According to DFT-r2SCAN, orthorhombic Mg2ScO5B (space group Pbam) has a Vzz at the Sc nucleus of 4.51 ×10²¹ V/m², an asymmetry parameter of the electric field gradient at Sc of 0.58, a modulus of the scandium nuclear quadrupole coupling e²Qq/h of 24.0 MHz, a highest ν_NQR(Sc) of 4.96 MHz, a Vzz at the B nucleus of 2.75 ×10²¹ V/m² and an asymmetry parameter of the electric field gradient at B of 0.09.
At the DFT-r2SCAN level, hexagonal RhAgS2 (space group P63/mmc) shows a Vzz at the Ag nucleus of -21.0 ×10²¹ V/m², an asymmetry parameter of the electric field gradient at Ag of 0.00, a Vzz at the Rh nucleus of 4.93 ×10²¹ V/m², an asymmetry parameter of the electric field gradient at Rh of 0.00, a Vzz at the S nucleus of 1.87 ×10²¹ V/m² and an asymmetry parameter of the electric field gradient at S of 0.00.
According to DFT-r2SCAN, orthorhombic NiSc2Si3 (space group Fmmm) has a Vzz at the Ni nucleus of -1.02 ×10²¹ V/m², an asymmetry parameter of the electric field gradient at Ni of 0.01, a modulus of the nickel nuclear quadrupole coupling e²Qq/h of 3.99 MHz and a highest ν_NQR(Ni) of 1.99 MHz.
At the DFT-r2SCAN level, Pd4Zn (space group R-3m) shows a Vzz at the Zn nucleus of -6.05 ×10²¹ V/m², an asymmetry parameter of the electric field gradient at Zn of 0.00, a modulus of the zinc nuclear quadrupole coupling e²Qq/h of 17.9 MHz and a highest ν_NQR(Zn) of 5.36 MHz.
According to r2SCAN+rVV10, C2H6Br2S (space group P21/c) has a Vzz at the S nucleus of -14.7 ×10²¹ V/m², an asymmetry parameter of the electric field gradient at S of 0.19, a modulus of the sulfur nuclear quadrupole coupling e²Qq/h of 24.6 MHz and a highest ν_NQR(S) of 12.4 MHz.
At the DFT-r2SCAN level, orthorhombic GaPd3Ca4 (space group Pmm2) shows a Vzz at the Ga nucleus of 6.51 ×10²¹ V/m², an asymmetry parameter of the electric field gradient at Ga of 0.14, a modulus of the gallium nuclear quadrupole coupling e²Qq/h of 26.9 MHz and a highest ν_NQR(Ga) of 13.5 MHz.
According to DFT-r2SCAN, orthorhombic Rh2Mg3Si3 (space group Pnma) has a Vzz at the Rh nucleus of -4.78 ×10²¹ V/m² and an asymmetry parameter of the electric field gradient at Rh of 0.74.
At the r2SCAN+rVV10 level, tetragonal Bi4Hg2YbEu (space group I4mm) shows a Vzz at the Eu nucleus of 2.22 ×10²¹ V/m², an asymmetry parameter of the electric field gradient at Eu of 0.04, a modulus of the europium nuclear quadrupole coupling e²Qq/h of 48.6 MHz and a highest ν_NQR(Eu) of 14.6 MHz.
According to DFT-r2SCAN, tetragonal ordered In0.5Al0.5N (space group I-42d) has a Vzz at the In nucleus of 5.00 ×10²¹ V/m², an asymmetry parameter of the electric field gradient at In of 0.00, a modulus of the indium nuclear quadrupole coupling e²Qq/h of 93.3 MHz, a highest ν_NQR(In) of 15.6 MHz, a Vzz at the Al nucleus of -0.60 ×10²¹ V/m² and an asymmetry parameter of the electric field gradient at Al of 0.00.
At the r2SCAN+U+rVV10 level, CoPdBr4 (space group C2/c) shows a Vzz at the Co nucleus of 8.26 ×10²¹ V/m², an asymmetry parameter of the electric field gradient at Co of 0.17, a modulus of the cobalt nuclear quadrupole coupling e²Qq/h of 83.9 MHz and a highest ν_NQR(Co) of 17.9 MHz.
At the r2SCAN+rVV10 level, CsH3PO3F (space group P21/c) shows a Vzz at the Cs nucleus of -4.86 ×10²¹ V/m², an asymmetry parameter of the electric field gradient at Cs of 0.92, a modulus of the cesium nuclear quadrupole coupling e²Qq/h of 0.403 MHz, a highest ν_NQR(Cs) of 0.078 MHz, a Vzz at the P nucleus of 3.54 ×10²¹ V/m² and an asymmetry parameter of the electric field gradient at P of 0.17.
At the r2SCAN+rVV10 level, tetragonal KFrPo4 (space group P4/mmm) shows a Vzz at the Po nucleus of -151 ×10²¹ V/m² and an asymmetry parameter of the electric field gradient at Po of 0.01.
According to DFT-r2SCAN, Sr3SiO5 (space group I4/mcm) has a Vzz at the Si nucleus of -1.12 ×10²¹ V/m² and an asymmetry parameter of the electric field gradient at Si of 0.00.
At the r2SCAN+rVV10 level, rhombohedral AlCl3·6H2O (space group R-3c) shows a Vzz at the Al nucleus of 0.102 ×10²¹ V/m², an asymmetry parameter of the electric field gradient at Al of 0.00, a modulus of the aluminum nuclear quadrupole coupling e²Qq/h of 0.361 MHz, a highest ν_NQR(Al) of 0.108 MHz, a Vzz at the O nucleus of -14.7 ×10²¹ V/m² and an asymmetry parameter of the electric field gradient at O of 0.51.
At the DFT-r2SCAN level, V4AlSn (space group P4/mmm) shows a Vzz at the Al nucleus of -2.29 ×10²¹ V/m², an asymmetry parameter of the electric field gradient at Al of 0.00, a modulus of the aluminum nuclear quadrupole coupling e²Qq/h of 8.11 MHz, a highest ν_NQR(Al) of 2.43 MHz, a Vzz at the Sn nucleus of -12.4 ×10²¹ V/m² and an asymmetry parameter of the electric field gradient at Sn of 0.00.
At the r2SCAN+rVV10 level, orthorhombic TlSr2N (space group Cmcm) shows a Vzz at the Tl nucleus of 29.1 ×10²¹ V/m², an asymmetry parameter of the electric field gradient at Tl of 0.19, a Vzz at the N nucleus of 1.55 ×10²¹ V/m², an asymmetry parameter of the electric field gradient at N of 0.58, a modulus of the nitrogen nuclear quadrupole coupling e²Qq/h of 0.768 MHz and a highest ν_NQR(N) of 0.687 MHz.
According to DFT-r2SCAN, trigonal ordered LiVSe1.5S0.5 (space group P3m1) has a Vzz at the S nucleus of -2.89 ×10²¹ V/m², an asymmetry parameter of the electric field gradient at S of 0.30, a modulus of the sulfur nuclear quadrupole coupling e²Qq/h of 4.86 MHz and a highest ν_NQR(S) of 2.46 MHz.
At the r2SCAN+U+rVV10 level, monoclinic VMgTlCl6 (space group C2/c) shows a Vzz at the Tl nucleus of -5.99 ×10²¹ V/m², an asymmetry parameter of the electric field gradient at Tl of 0.20, a Vzz at the Mg nucleus of 0.199 ×10²¹ V/m², an asymmetry parameter of the electric field gradient at Mg of 0.58, a modulus of the magnesium nuclear quadrupole coupling e²Qq/h of 0.957 MHz and a highest ν_NQR(Mg) of 0.271 MHz.
At the DFT-r2SCAN level, monoclinic NbLa2N3 (space group C2/c) shows a Vzz at the Nb nucleus of -8.92 ×10²¹ V/m², an asymmetry parameter of the electric field gradient at Nb of 0.49, a modulus of the niobium nuclear quadrupole coupling e²Qq/h of 69.0 MHz and a highest ν_NQR(Nb) of 11.3 MHz.
According to DFT-r2SCAN, Y4CuAl12 (space group Im-3m) has a Vzz at the Y nucleus of 4.53 ×10²¹ V/m², an asymmetry parameter of the electric field gradient at Y of 0.00 and a Vzz at the Cu nucleus of 0.00 ×10²¹ V/m².
According to DFT-r2SCAN, monoclinic Ag2Pd8Ni (space group C2/m) has a Vzz at the Ni nucleus of 2.20 ×10²¹ V/m², an asymmetry parameter of the electric field gradient at Ni of 0.99, a modulus of the nickel nuclear quadrupole coupling e²Qq/h of 8.61 MHz, a highest ν_NQR(Ni) of 4.96 MHz, a Vzz at the Ag nucleus of -0.89 ×10²¹ V/m² and an asymmetry parameter of the electric field gradient at Ag of 0.13.
At the DFT-r2SCAN level, tetragonal Ga4AuCu3Sr2 (space group P-4m2) shows a Vzz at the Sr nucleus of 0.83 ×10²¹ V/m², an asymmetry parameter of the electric field gradient at Sr of 0.04, a modulus of the strontium nuclear quadrupole coupling e²Qq/h of 6.08 MHz and a highest ν_NQR(Sr) of 1.01 MHz.
At the DFT-r2SCAN level, YbIn3 (space group Pm-3m) shows a Vzz at the Yb nucleus of 0.00 ×10²¹ V/m², a Vzz at the In nucleus of 9.25 ×10²¹ V/m², an asymmetry parameter of the electric field gradient at In of 0.00, a modulus of the indium nuclear quadrupole coupling e²Qq/h of 173 MHz and a highest ν_NQR(In) of 28.8 MHz.
According to DFT-r2SCAN, orthorhombic AlAu3 (space group Pmmn) has a Vzz at the Al nucleus of -1.28 ×10²¹ V/m², an asymmetry parameter of the electric field gradient at Al of 0.63, a modulus of the aluminum nuclear quadrupole coupling e²Qq/h of 4.53 MHz and a highest ν_NQR(Al) of 1.28 MHz.
At the DFT-r2SCAN level, trigonal Pt2IrSb6 (space group P-31m) shows a Vzz at the Sb nucleus of 16.0 ×10²¹ V/m², an asymmetry parameter of the electric field gradient at Sb of 0.39, a modulus of the antimony nuclear quadrupole coupling e²Qq/h of 210 MHz and a highest ν_NQR(Sb) of 61.2 MHz.
At the DFT-r2SCAN level, orthorhombic Nb2Hf3B6 (space group Cmmm) shows a Vzz at the Nb nucleus of -4.95 ×10²¹ V/m², an asymmetry parameter of the electric field gradient at Nb of 0.66, a modulus of the niobium nuclear quadrupole coupling e²Qq/h of 38.3 MHz and a highest ν_NQR(Nb) of 6.15 MHz.
According to DFT-r2SCAN, monoclinic In5Cr2Ti4 (space group P2/m) has a Vzz at the Cr nucleus of -2.93 ×10²¹ V/m², an asymmetry parameter of the electric field gradient at Cr of 0.42, a modulus of the chromium nuclear quadrupole coupling e²Qq/h of 10.6 MHz and a highest ν_NQR(Cr) of 5.46 MHz.
At the r2SCAN+U+rVV10 level, monoclinic Ti2RbBr6 (space group C2/m) shows a Vzz at the Rb nucleus of -3.90 ×10²¹ V/m², an asymmetry parameter of the electric field gradient at Rb of 0.19, a modulus of the rubidium nuclear quadrupole coupling e²Qq/h of 12.6 MHz, a highest ν_NQR(Rb) of 6.33 MHz, a Vzz at the Ti nucleus of 5.03 ×10²¹ V/m² and an asymmetry parameter of the electric field gradient at Ti of 0.64.
According to r2SCAN+rVV10, orthorhombic C8H6AgF6N4P (space group Fdd2) has a Vzz at the Ag nucleus of 11.9 ×10²¹ V/m², an asymmetry parameter of the electric field gradient at Ag of 0.72, a Vzz at the P nucleus of 0.155 ×10²¹ V/m² and an asymmetry parameter of the electric field gradient at P of 0.46.
According to r2SCAN+rVV10, trigonal PrCeGeBr2 (space group P3m1) has a Vzz at the Ge nucleus of -0.74 ×10²¹ V/m², an asymmetry parameter of the electric field gradient at Ge of 0.16, a modulus of the germanium nuclear quadrupole coupling e²Qq/h of 3.50 MHz and a highest ν_NQR(Ge) of 0.582 MHz.
At the r2SCAN+rVV10 level, triclinic C24H12F8I2N6O2 (space group P-1) shows a Vzz at the O nucleus of 20.0 ×10²¹ V/m², an asymmetry parameter of the electric field gradient at O of 0.65, a modulus of the oxygen nuclear quadrupole coupling e²Qq/h of 12.4 MHz, a highest ν_NQR(O) of 3.47 MHz, a Vzz at the I nucleus of 133 ×10²¹ V/m² and an asymmetry parameter of the electric field gradient at I of 0.11.
At the DFT-r2SCAN level, orthorhombic Ti2ScN2 (space group Immm) shows a Vzz at the Sc nucleus of 3.56 ×10²¹ V/m², an asymmetry parameter of the electric field gradient at Sc of 0.07, a modulus of the scandium nuclear quadrupole coupling e²Qq/h of 19.0 MHz, a highest ν_NQR(Sc) of 4.06 MHz, a Vzz at the Ti nucleus of -4.27 ×10²¹ V/m² and an asymmetry parameter of the electric field gradient at Ti of 0.56.